First-principles data

C18 Nb13 Yb6 (R-3) was studied in r²SCAN, where its energy of formation equals -0.6 eV/atom.
Within r2SCAN+U, Ti22Ta2O49 (Pm) is found to have a computed band gap of 1.7 eV.
Within HSE, As2 O4 Sr3 Zn4 (I4/mmm) is found to have a volume of 16 Å³/atom.
Within r²SCAN, Ca3 Pb13 Pd4 (Pmma) is found to have a density of 10.01 g/cm³, an energy above competing phases of 18 meV/atom, a cohesive energy of 3.32 eV/atom and a states at Fermi level of 0.40 per eV per atom.
O9 Pr4 Sr3 (P-3m1) was studied in HSE (remark: 4f levels left out), where its computed band gap equals 5.1 eV.
Within r²SCAN, Lu1 N8 Sc5 W1 (Immm) is found to have a computed band gap of 0.7 eV.
Within r²SCAN, Ca1 Ga1 I3 (Pnma) is found to have a net moment of 0.0 μB/atom.
NaTaMoO6 (C2/c) was studied in HSE, where its computed band gap equals 3.5 eV.
Within r²SCAN, B3 O6 Sn1 (P2_1/c) is found to have an energy of formation of -2.2 eV/atom.
Bi2Pt3Te4 (P-3m1) was studied in r2SCAN+D4, where its volume equals 26 Å³/atom.
Cr1 Mo7 O48 Ta16 (P1) was studied in r2SCAN+U, where its volume equals 12 Å³/atom.
Within r2SCAN+U, β-nickel oxalate is found to have a shear modulus of 48 GPa and a Young's modulus of 116 GPa.